Task: estimate the binary-encounter-Bethe (BEB) theory on G0W0 levels//ωB97X-D3(BJ) result for gaseous SiF3(NMe2) (name: (dimethylamino)trifluorosilane) (remark: this method missed its lab check).
Answer: maximum of the total ionization cross section σ_ion(E) for electron collisions 13.3 Å²

Task: estimate the PBEsol on HSE06 geometries result for La on Hf's site next to Ta on Hf's site in HfO2 [Pca21] (charge -3, spin 1/2, about C1 symmetry, nucleus: O with 1 Ta at 2.00 Å, 1 Hf at 2.04 Å and 1 La at 2.45 Å, 2.0 Å from the atom with the most spin) (remark: the electron may be partly the host's own).
Answer: Fermi contact hyperfine coupling a_iso of ¹⁷O 0.77 MHz, A_dip(¹⁷O) (A∥ = A_iso + 2A_dip) -6.26 MHz, nuclear quadrupole coupling constant of ¹⁷O 1.81 MHz and net spin within the atom's Voronoi cell 0.060 electrons

Q: What does r2SCAN on HSE06 geometries give for Ru at the Si position in 3C-silicon carbide [No. 216] (3C polytype, charge +1, spin 1/2, about D2d symmetry, nucleus: Ru with 4 C at 1.96 Å, part of the defect and with the most spin)?
A: The net spin within the atom's Voronoi cell is 0.651 electrons.

Q: What does DFT-PBEsol give for the band of the wag of NH2 bonded to Hf and Si (the 3rd highest in wavenumber of 3 such; one mode per cell) at the reacting site after the step N-H* + HfCl4 → N-HfCl3* + HCl on β-Si₃N₄(0001) functionalized with NH₂ at 6.0/nm² and NH at 6.0/nm² (1.5 nm² cell) (remark: such values missed their lab check in r2SCAN+rVV10; the product may have lower forms; less sure, as it couples to atoms that were held)?
A: The ω_harm is 703 1/cm.

Q: What does HSE06 on r2SCAN geometries give for a Zn atom (bonded to 4 O at 1.89 to 2.06 Å) in indium zinc oxide (amorphous, 2 In per 1 Zn) (defect-free, quenched sample 4) (remark: such values missed their lab check; a learned potential made the glass)?
A: The ⁶⁷Zn quadrupolar coupling constant C_Q is 25.2 MHz.

Task: estimate the DD-PBE0 on HSE06 geometries result for vanadium at the Si position in sinoite (disilicon dinitride oxide) (charge -2, spin 3/2, about C1 symmetry, nucleus: Si with 1 O at 1.63 Å and 3 N at 1.63 to 1.75 Å, 3.06 Å from the atom with the most spin).
Answer: net spin within the atom's Voronoi cell 0.014 electrons

Task: estimate the DFT-r2SCAN result for cubic BN (F-43m) doped with Si on 1.56% of the B sites (1.3×10²¹ cm⁻³) (periodic array of neutral dopants, at the undoped r2SCAN lattice, no spin-orbit coupling) (remark: not checked against measurements).
Answer: band velocity at the Fermi surface normalized to the undoped band's (corrected for the dopant array's band folding) 0.99, spectral weight of the unfolded band at the Fermi surface 96 %, Si-derived fraction of the band at the Fermi level EF 6.7 % and replaced-atom character of the undoped band at the Fermi surface 0.9 %

Task: estimate the harmonic transition-state theory on rev-vdW-DF2 result for the reaction Al(CH₃CH(CH₂)CH₃)(EtCp)* → Al(CH₃CH(CH₂)CH₃)* + (EtCp)* on Al/Ru-terminated RuAl(110) (remark: this method missed its lab check on barriers; an adsorbate's ring lies on the surface, and has nearly left its metal).
Answer: lg(k_fwd/s⁻¹) at 200 °C 11.4, lg(k_fwd/s⁻¹) at 300 °C 11.7 and lg(k_fwd/s⁻¹) at 400 °C 11.9

Experimentally, ZnS (phase not stated) has a defect level above the valence band of 2.78 eV (for Cr, single acceptor (0/-), optical value).
Task: estimate the DFT-HSE06 result for Cr at the Zn position in zinc-blende ZnS (net spin 4 μB at charge 0 and 5 μB at charge -1).
Answer: (0/-) charge transition level above the VBM 2.69 eV and (0/-) charge transition level below the CBM 0.69 eV

Q: What does DFT-PBEsol give for the band of the rock of CH3 bonded to N (mixed with the antisymmetric N-C stretch of CH3 bonded to N; the 2nd highest in wavenumber of 3 such; 8 modes per cell) at the reacting site after the step O-H* + Mo(NMe2)4 → O-Mo(NMe2)3* + HNMe2 on α-cristobalite SiO₂(101) with a single-silanol density of 4.9 nm⁻² (1.6 nm² cell) (remark: not checked against measurements; the product may have lower forms; rough, from few k-points)?
A: The IR band intensity per simulation cell (sum over both field directions parallel to the surface) is 39 km/mol.

Task: estimate the HSE06-D3(BJ)//r2SCAN+rVV10 result for the etch step (*Si)(*SiH)2SiH → the surface without it + SiH2(g) (SiH2 leaving, with its neighbour's H) on H-terminated Si(110) (one H per surface Si atom) (1.25 nm² cell) (remark: a structure isn't fully relaxed; its k-points omit Γ, so the gap may be too wide; the saddle covers only part of the step).
Answer: calculated transition-state bandgap of the thin slab with surface states 1.07 eV

Q: What does DFT-r2SCAN give for As on Te's site next to P on Te's site in zinc-blende CdTe [F-43m] (charge +2, atom: P with 1 As at 2.34 Å and 3 Cd at 2.50 to 2.60 Å, part of the defect)?
A: The QTAIM atomic charge of P in the ground state is -0.58 e.

Task: estimate the RPBE on rescaled r2SCAN geometries result for He trapped at a vacancy of Ta in Ta2N [P-31m] (He next to 3 N) (remark: not checked against measurements).
Answer: interstitial He–vacancy binding energy without zero-point correction (positive = attractive) 3.70 eV and Eb(He–vacancy) for interstitial He (positive = bound, incl. r²SCAN ZPE) 3.71 eV

Task: estimate the ωB97M-V//ωB97X-D3(BJ) result for the gas-phase dissociation TiCl3(dmp)⁻ → TiCl2(dmp) + Cl⁻ (dmp: 3-dimethylaminopropyl) (remark: not checked against measurements).
Answer: fragmentation energy at 0 K 2.07 eV

Q: What does r2SCAN+rVV10 give for SiHMe3 adsorbed on bare bixbyite Y2O3(111) (coverage 0.52 per nm², intact) (remark: at best metastable, as a reacted form is lower in r2SCAN+rVV10)?
A: The Q_Bader(adsorbate), net is -0.03 e and the vacuum level shift upon adsorption is -0.37 eV.

Q: What does ωB97M-V//ωB97X-D3(BJ) give for the gas-phase dissociative electron attachment e⁻ + Pd(NH₂)(hfac) → Pd(NH₂) + hfac⁻ (hfac: hexafluoroacetylacetonato) (remark: not checked against measurements)?
A: The thermodynamic energy threshold E_thr at 0 K is -0.96 eV.